{"compound": "Cl₂HK", "space_group": "P2₁/m", "method": "r²SCAN+rVV10", "minimum K–neighbor distance d_min [angstrom]": 2.995}